DFT results

Calculations on YHI₂ in P6₃/mmc with SCAN+rVV10 yield a calculated minimum direct band gap of 3.359 eV.